Calculated properties

1. a-InGaZnO₄ model prepared by cooling at 270 K/ps, O atom (bonded to 1 Ga and 2 Zn; 2.70 Å from the defect) at an O vacancy (charge +2; the missing O was bonded to 1 In, 1 Ga and 1 Zn; nearest metals Zn at 2.0 Å, In at 2.3 Å, Ga at 2.5 Å, Zn at 3.1 Å and In at 3.3 Å): HSE06 on r2SCAN geometries (remark: such values missed their lab check; a learned potential made the glass) quadrupole coupling C_Q of ¹⁷O 5.85 MHz
2. amorphous phase of In-Ga-Zn-O with 2:1:1 cation stoichiometry, O atom (bonded to 1 In and 2 Ga at 1.82 to 2.21 Å), pristine structure from quench run 1: r2SCAN (remark: such values missed their lab check; a learned potential made the glass) quadrupole coupling C_Q of ¹⁷O 5.10 MHz, field-gradient asymmetry η 0.59
3. amorphous phase of In-Ga-Zn-O with 1:2:1 cation stoichiometry, O atom (bonded to 1 In, 1 Ga and 1 Zn at 1.81 to 2.12 Å), pristine structure from quench run 1: r2SCAN with semicore states (remark: such values missed their lab check; a learned potential made the glass) quadrupole coupling C_Q of ¹⁷O 5.15 MHz
4. amorphous In-Ga-Zn oxide (In:Ga:Zn = 10:1:1), O atom (bonded to 3 In; 2.78 Å from the defect) at an O vacancy holding one H (charge +1; as H on metal; the missing O was bonded to 3 In; nearest metals In at 2.1 Å, In at 2.2 Å, In at 2.3 Å, In at 3.5 Å and In at 3.8 Å): HSE06 on r2SCAN geometries (remark: such values missed their lab check; a learned potential made the glass) quadrupole coupling C_Q of ¹⁷O 5.55 MHz
5. amorphous phase of In-Ga-Zn-O with 3:1:2 cation stoichiometry, O atom (bonded to 3 In and 1 Zn; 2.65 Å from the defect) at an O vacancy (charge 0; the missing O was bonded to 2 In and 2 Zn; nearest metals Zn at 1.7 Å, In at 2.0 Å, Zn at 2.3 Å, In at 2.5 Å and In at 3.2 Å): HSE06 on r2SCAN geometries (remark: such values missed their lab check; a learned potential made the glass; it may ionize in a larger cell) quadrupole coupling C_Q of ¹⁷O -2.64 MHz
6. non-crystalline In-Ga oxide of metal composition In:Ga = 1:1, O atom (bonded to 2 In and 2 Ga; 2.91 Å from the defect) at interstitial H (charge -1; as a hydroxyl; nearest metals Ga at 2.4 Å, Ga at 2.4 Å, Ga at 2.6 Å, In at 2.9 Å and In at 3.1 Å): HSE06 on r2SCAN geometries (remark: such values missed their lab check; a learned potential made the glass; it may ionize in a larger cell; metals trap two of the electrons, and in HSE06 such forms are almost never as stable as charge +1; includes a lasting rearrangement of the glass) quadrupole coupling C_Q of ¹⁷O 2.97 MHz
7. non-crystalline In-Ga oxide of metal composition In:Ga = 2:1, O atom (bonded to 2 In and 1 Ga; 3.85 Å from the defect) at interstitial H (charge -1; as a hydroxyl; nearest metals Ga at 2.3 Å, In at 2.6 Å, Ga at 2.7 Å, In at 3.0 Å and Ga at 3.5 Å): LAK on r2SCAN geometries (remark: such values missed their lab check; a learned potential made the glass; it may ionize in a larger cell; metals trap two of the electrons, and in HSE06 such forms are almost never as stable as charge +1; includes a lasting rearrangement of the glass) quadrupole coupling C_Q of ¹⁷O 5.01 MHz
8. amorphous phase of In-Ga-Zn-O with 2:2:1 cation stoichiometry, O atom (bonded to 2 In and 1 Ga; 3.82 Å from the defect) at interstitial H (charge -1; as a hydroxyl; nearest metals Ga at 2.3 Å, Ga at 2.8 Å, In at 2.9 Å, Zn at 2.9 Å and In at 3.3 Å): LAK on r2SCAN geometries (remark: such values missed their lab check; a learned potential made the glass; metals trap two of the electrons, and in HSE06 such forms are almost never as stable as charge +1; includes a lasting rearrangement of the glass) quadrupole coupling C_Q of ¹⁷O 5.12 MHz
9. amorphous phase of In-Ga-Zn-O with 2:3:1 cation stoichiometry, O atom (of a hydroxyl; neighbours Zn at 2.02 Å (which has 5 O), In at 2.29 Å (5 O), In at 2.34 Å (4 O); H at 0.985 Å; 0.99 Å from the defect) at interstitial H (charge -1; as a hydroxyl; nearest metals Zn at 2.4 Å, In at 2.5 Å, In at 2.5 Å, In at 2.6 Å and In at 2.9 Å): r2SCAN (remark: such values missed their lab check; a learned potential made the glass; metals trap two of the electrons, and in HSE06 such forms are almost never as stable as charge +1; includes a lasting rearrangement of the glass) quadrupole coupling C_Q of ¹⁷O -4.89 MHz, field-gradient asymmetry η 0.53
10. non-crystalline In-Zn oxide of metal composition In:Zn = 1:2, O atom (bonded to 3 In and 1 Zn; 3.82 Å from the defect) at interstitial H (charge +1; as a hydroxyl; nearest metals Zn at 2.3 Å, Zn at 2.4 Å, In at 2.4 Å, Zn at 2.4 Å and In at 2.8 Å): LAK on r2SCAN geometries (remark: such values missed their lab check; a learned potential made the glass) quadrupole coupling C_Q of ¹⁷O 1.61 MHz
11. amorphous phase of In-Ga-Zn-O with 1:3:6 cation stoichiometry, O atom (bonded to 4 Zn; 3.78 Å from the defect) at interstitial H (charge +1; as a hydroxyl; nearest metals Zn at 2.4 Å, Zn at 2.5 Å, Zn at 2.7 Å, Ga at 2.9 Å and In at 2.9 Å): LAK on r2SCAN geometries (remark: such values missed their lab check; a learned potential made the glass) quadrupole coupling C_Q of ¹⁷O 1.59 MHz
12. amorphous In-Ga-Zn oxide (In:Ga:Zn = 1:3:2), O atom (bonded to 1 In, 1 Ga and 2 Zn at 1.86 to 2.25 Å), defect-free, quenched sample 1: r2SCAN with semicore states (remark: such values missed their lab check; a learned potential made the glass) quadrupole coupling C_Q of ¹⁷O 2.67 MHz
13. amorphous phase of In-Ga-Zn-O with 1:1:4 cation stoichiometry, O atom (bonded to 4 Zn; 3.66 Å from the defect) at an O vacancy (charge 0; the missing O was bonded to 1 In, 1 Ga and 1 Zn; nearest metals In at 1.9 Å, Zn at 2.0 Å, Ga at 2.0 Å, Zn at 3.2 Å and Zn at 3.3 Å): LAK on r2SCAN geometries (remark: such values missed their lab check; a learned potential made the glass; it may ionize in a larger cell) quadrupole coupling C_Q of ¹⁷O 2.17 MHz
14. Ga₂O₃ in the amorphous state, O atom (bonded to 3 Ga; 1.68 Å from the defect) at an O vacancy (charge +2; the missing O was bonded to 3 Ga; nearest metals Ga at 2.0 Å, Ga at 2.1 Å, Ga at 2.7 Å, Ga at 3.0 Å and Ga at 3.0 Å): LAK on r2SCAN geometries (remark: such values missed their lab check; a learned potential made the glass; the sign means little, as η is near 1) quadrupole coupling C_Q of ¹⁷O -4.60 MHz
15. non-crystalline In-Zn oxide of metal composition In:Zn = 1:3, O atom (bonded to 2 In and 2 Zn; 3.92 Å from the defect) at an O vacancy holding one H (charge -1; as H on metal; the missing O was bonded to 1 In and 3 Zn; nearest metals Zn at 1.5 Å, Zn at 2.0 Å, Zn at 2.1 Å, In at 2.1 Å and In at 3.5 Å): r2SCAN (remark: such values missed their lab check; a learned potential made the glass; it may ionize in a larger cell; metals trap two of the electrons, and in HSE06 such forms are almost never as stable as charge +1; the sign means little, as η is near 1) quadrupole coupling C_Q of ¹⁷O 2.54 MHz, field-gradient asymmetry η 0.97